Calculated properties

With WC+SOC, we obtain for Pt8In2Te (P4/mmm, tetragonal) (-4.5% (001) biaxial strain) a density of states within about 0.4 eV of the Fermi level of 0.491 states/eV per atom.